{"formula": "Al2Se3 (aluminum selenide)", "sg": "Cc, monoclinic", "xc": "HSE06 hybrid DFT", "a-axis lattice thermal conductivity at 300 K (BTE, HSE06) [W/(m·K)]": 4.55, "lattice thermal conductivity κb at 300 K from HSE06 BTE calculations [W/(m·K)]": 3.73, "c-axis lattice thermal conductivity at 300 K from the Boltzmann transport equation with HSE06 [W/(m·K)]": 6.31, "cutoff MFP giving half of the total lattice thermal conductivity at 300 K by the BTE with the HSE06 hybrid functional [nm]": 81.2, "κL,avg (300 K, isotopically pure, BTE, HSE06) [W/(m·K)]": 4.79, "Γ_4ph/Γ_total of heat-carrying modes (300 K, BTE, HSE06) [%]": 13.6}
{"formula": "Ca2PbSi3O9", "sg": "P-1, triclinic", "xc": "HSE06 hybrid DFT", "a-axis lattice thermal conductivity at 300 K (BTE, HSE06) [W/(m·K)]": 1.78, "lattice thermal conductivity κb at 300 K from HSE06 BTE calculations [W/(m·K)]": 1.72, "c-axis lattice thermal conductivity at 300 K from the Boltzmann transport equation with HSE06 [W/(m·K)]": 1.54, "cutoff MFP giving half of the total lattice thermal conductivity at 300 K by the BTE with the HSE06 hybrid functional [nm]": 20.5, "κL,avg (300 K, isotopically pure, BTE, HSE06) [W/(m·K)]": 1.72, "Γ_4ph/Γ_total of heat-carrying modes (300 K, BTE, HSE06) [%]": 9.2}
{"formula": "Al4B6O15", "sg": "R3", "xc": "HSE06 hybrid DFT", "a-axis lattice thermal conductivity at 300 K (BTE, HSE06) [W/(m·K)]": 10.11, "lattice thermal conductivity κb at 300 K from HSE06 BTE calculations [W/(m·K)]": 10.11, "c-axis lattice thermal conductivity at 300 K from the Boltzmann transport equation with HSE06 [W/(m·K)]": 22.16, "cutoff MFP giving half of the total lattice thermal conductivity at 300 K by the BTE with the HSE06 hybrid functional [nm]": 72.8, "κL,avg (300 K, isotopically pure, BTE, HSE06) [W/(m·K)]": 14.18, "Γ_4ph/Γ_total of heat-carrying modes (300 K, BTE, HSE06) [%]": 6.4}
{"formula": "MgGa2GeN4", "sg": "I-42m, tetragonal", "xc": "HSE06 hybrid DFT", "a-axis lattice thermal conductivity at 300 K (BTE, HSE06) [W/(m·K)]": 90.87, "lattice thermal conductivity κb at 300 K from HSE06 BTE calculations [W/(m·K)]": 90.87, "c-axis lattice thermal conductivity at 300 K from the Boltzmann transport equation with HSE06 [W/(m·K)]": 91.94, "cutoff MFP giving half of the total lattice thermal conductivity at 300 K by the BTE with the HSE06 hybrid functional [nm]": 315.8, "κL,avg (300 K, isotopically pure, BTE, HSE06) [W/(m·K)]": 99.18, "Γ_4ph/Γ_total of heat-carrying modes (300 K, BTE, HSE06) [%]": 2.2}
{"formula": "corundum-type Mg4Ta2O9", "sg": "P-3c1, trigonal", "xc": "HSE06 hybrid DFT", "a-axis lattice thermal conductivity at 300 K (BTE, HSE06) [W/(m·K)]": 6.86, "lattice thermal conductivity κb at 300 K from HSE06 BTE calculations [W/(m·K)]": 6.86, "c-axis lattice thermal conductivity at 300 K from the Boltzmann transport equation with HSE06 [W/(m·K)]": 7.85, "cutoff MFP giving half of the total lattice thermal conductivity at 300 K by the BTE with the HSE06 hybrid functional [nm]": 57.0, "κL,avg (300 K, isotopically pure, BTE, HSE06) [W/(m·K)]": 7.23, "Γ_4ph/Γ_total of heat-carrying modes (300 K, BTE, HSE06) [%]": 3.9}
{"formula": "NdZnAsO", "sg": "P4/nmm, tetragonal", "xc": "HSE06 hybrid DFT", "a-axis lattice thermal conductivity at 300 K (BTE, HSE06) [W/(m·K)]": 7.89, "lattice thermal conductivity κb at 300 K from HSE06 BTE calculations [W/(m·K)]": 7.89, "c-axis lattice thermal conductivity at 300 K from the Boltzmann transport equation with HSE06 [W/(m·K)]": 2.86, "cutoff MFP giving half of the total lattice thermal conductivity at 300 K by the BTE with the HSE06 hybrid functional [nm]": 19.2, "κL,avg (300 K, isotopically pure, BTE, HSE06) [W/(m·K)]": 6.30, "Γ_4ph/Γ_total of heat-carrying modes (300 K, BTE, HSE06) [%]": 7.9}
{"formula": "AuInSe2", "sg": "I-42m", "xc": "HSE06 hybrid DFT", "a-axis lattice thermal conductivity at 300 K (BTE, HSE06) [W/(m·K)]": 3.49, "lattice thermal conductivity κb at 300 K from HSE06 BTE calculations [W/(m·K)]": 3.49, "c-axis lattice thermal conductivity at 300 K from the Boltzmann transport equation with HSE06 [W/(m·K)]": 0.65, "cutoff MFP giving half of the total lattice thermal conductivity at 300 K by the BTE with the HSE06 hybrid functional [nm]": 33.8, "κL,avg (300 K, isotopically pure, BTE, HSE06) [W/(m·K)]": 2.56, "Γ_4ph/Γ_total of heat-carrying modes (300 K, BTE, HSE06) [%]": 19.7}
{"formula": "Sc2TiO5", "sg": "Cmc21", "xc": "HSE06 hybrid DFT", "a-axis lattice thermal conductivity at 300 K (BTE, HSE06) [W/(m·K)]": 9.91, "lattice thermal conductivity κb at 300 K from HSE06 BTE calculations [W/(m·K)]": 7.99, "c-axis lattice thermal conductivity at 300 K from the Boltzmann transport equation with HSE06 [W/(m·K)]": 9.61, "cutoff MFP giving half of the total lattice thermal conductivity at 300 K by the BTE with the HSE06 hybrid functional [nm]": 49.9, "κL,avg (300 K, isotopically pure, BTE, HSE06) [W/(m·K)]": 9.18, "Γ_4ph/Γ_total of heat-carrying modes (300 K, BTE, HSE06) [%]": 7.1}